{"formula": "La₄Si₄O₁₃", "sg": "P2₁, no. 4", "xc": "r2SCAN", "net magnetic moment μ [μ_B/atom]": 0.00}
{"formula": "CsY₆Au₁₄", "sg": "P4/mmm, no. 123", "xc": "r2SCAN", "net magnetic moment μ [μ_B/atom]": 0.00}
{"formula": "Co₈Ru₈InAl₁₅", "sg": "P4/nmm, no. 129", "xc": "r2SCAN", "net magnetic moment μ [μ_B/atom]": 0.00}
{"formula": "Y₆BeC₅", "sg": "P6₃/mcm, no. 193", "xc": "r²SCAN+rVV10", "net magnetic moment μ [μ_B/atom]": 0.00}
{"formula": "Zn₇TlInGe₇As₁₆", "sg": "P1, no. 1", "xc": "HSE06", "net magnetic moment μ [μ_B/atom]": 0.00}
{"formula": "NiCuZn₂", "sg": "P4/mmm, no. 123", "xc": "r2SCAN", "net magnetic moment μ [μ_B/atom]": 0.00}
{"formula": "HfTa₂Co₂CuInSn₂", "sg": "Imm2, no. 44", "xc": "r2SCAN", "net magnetic moment μ [μ_B/atom]": 0.00}
{"formula": "V₃Ni₁₀Cu₅Pb₂", "sg": "Amm2, no. 38", "xc": "r2SCAN", "net magnetic moment μ [μ_B/atom]": 0.00}
{"formula": "CsKBi₂Nb₂WO₁₂", "sg": "C2, no. 5", "xc": "r2SCAN", "net magnetic moment μ [μ_B/atom]": 0.00}
{"formula": "CsLi₆Ti₁₂B₃₂", "sg": "P6/mmm, no. 191", "xc": "r2SCAN", "net magnetic moment μ [μ_B/atom]": 0.00}
{"formula": "Mn7Si2B6", "sg": "Pmmn", "xc": "r2SCAN", "remark": "the magnetic order is undecided", "net magnetic moment μ [μ_B/atom]": 0.61}
{"formula": "Ca₂Y₈Th₂C₁₅", "sg": "P2/m, no. 10", "xc": "PBEsol", "net magnetic moment μ [μ_B/atom]": 0.00}
{"formula": "half-Heusler ScPtSn", "xc": "r2SCAN", "net magnetic moment μ [μ_B/atom]": 0.00}
{"formula": "Sr₃GaSb₃", "sg": "P2₁/c, no. 14", "xc": "r²SCAN+rVV10", "net magnetic moment μ [μ_B/atom]": 0.00}
{"formula": "LaO(NO₃)", "sg": "P-62m, no. 189", "xc": "r2SCAN", "net magnetic moment μ [μ_B/atom]": 0.00}
{"formula": "Co4Si", "sg": "P-1", "xc": "r2SCAN", "net magnetic moment μ [μ_B/atom]": 1.23}
{"formula": "YAgZrF8", "sg": "C2/c", "xc": "HSE06", "net magnetic moment μ [μ_B/atom]": 0.00}
{"formula": "KTi₄As₃O₂", "sg": "P4/mmm, no. 123", "xc": "r2SCAN", "remark": "the magnetic order is undecided", "net magnetic moment μ [μ_B/atom]": 0.00}
{"formula": "Ba13Ta16O48", "sg": "P4/mmm", "xc": "r2SCAN", "net magnetic moment μ [μ_B/atom]": 0.00}
{"formula": "NdMo₆O₂S₆", "sg": "R-3, no. 148", "xc": "r2SCAN", "remark": "4f moments left out", "net magnetic moment μ [μ_B/atom]": 0.00}
{"formula": "Fe₁₀Ga₄Te₃", "sg": "P6₃/m, no. 176", "xc": "r2SCAN", "net magnetic moment μ [μ_B/atom]": 1.51}
{"formula": "Ba₃HfTi₂N₆", "sg": "P4/nmm, no. 129", "xc": "r2SCAN", "net magnetic moment μ [μ_B/atom]": 0.00}
{"formula": "BaZr₆Ta₂Sb₄S₂₄", "sg": "P-31m, no. 162", "xc": "r2SCAN", "net magnetic moment μ [μ_B/atom]": 0.00}
{"formula": "Ni₁₁Ir₂B₁₂", "sg": "C2/m, no. 12", "xc": "r2SCAN", "net magnetic moment μ [μ_B/atom]": 0.00}
{"formula": "BaHf(BO₃)₂", "sg": "R-3, no. 148", "xc": "HSE06", "net magnetic moment μ [μ_B/atom]": 0.00}
{"formula": "KLi₃In₄Te₈", "sg": "P-4, no. 81", "xc": "r²SCAN+rVV10", "net magnetic moment μ [μ_B/atom]": 0.00}
{"formula": "Pd₄Pt₉Hg₄Bi₁₀", "sg": "P-1, no. 2", "xc": "r²SCAN+rVV10", "net magnetic moment μ [μ_B/atom]": 0.00}
{"formula": "MgAl₄ON₄", "sg": "R3m, no. 160", "xc": "HSE06+D3", "net magnetic moment μ [μ_B/atom]": 0.00}
{"formula": "Co₂Ir₃", "sg": "R-3m, no. 166", "xc": "r2SCAN", "net magnetic moment μ [μ_B/atom]": 0.00}
{"formula": "Na2NdPd2", "sg": "P4/mbm", "xc": "r2SCAN", "remark": "4f moments left out", "net magnetic moment μ [μ_B/atom]": 0.00}
{"formula": "tetragonal LiBO₂", "xc": "r2SCAN", "net magnetic moment μ [μ_B/atom]": 0.00}
{"formula": "ScGaB", "sg": "P-6m2", "xc": "r2SCAN", "net magnetic moment μ [μ_B/atom]": 0.00}